DFT results

formula  space group  functional  CIE L*  a* value  CIELAB yellow-blue coordinate b*  C* (CIELAB color)
ScZrGe₂  P2/c  r²SCAN  75  2  1  2
Sc₂Rh₂Zn  C2/c  r²SCAN  76  1  -1  2
ScAl2Sn  I4/mmm  r²SCAN  86  -4  1  4
Lu₃Pd₄  R3̄  r²SCAN  74  7  5  9
CaAu₂Zn₃  P6/mmm  r²SCAN  91  1  5  5
La2AgBi4  P-4m2  r²SCAN+rVV10  71  0.00  -2  2
TaV₂W₂  R3̄m  r²SCAN  81  0.00  4  4
Sc6CO2N2  C2/m  r²SCAN  60  7  1  7
LaAg₅  P6/mmm  r²SCAN  84  2  11  11
RuRhPt₂  Cm  r²SCAN  91  0.00  2  2
Hf₂Ti₃TaN₆  C2/m  r²SCAN  91  -2  20  21
MgPt₂Sn₂  Pmmn  r²SCAN  82  0.00  11  11